First-principles data

| Compound | Case | Theory | Bader charge of Al (one atom 4.2 Å from the defect's centre) [e] |
|---|---|---|---|
| corundum (alumina) | (Y_Al + La_Al) complex, charge 0 | r2SCAN meta-GGA | 2.50 |